{"compound": "(112̄0) In₄P₃As surface", "space_group": "P3m1", "system": "10.5 Å thick film", "method": "HISS", "calculated smallest direct gap [eV]": 2.133}
{"compound": "(100) Al₂CuAgSe₄ surface", "space_group": "I4̄2m", "system": "11.2 Å thick film", "method": "HISS+SOC", "calculated smallest direct gap [eV]": 1.855}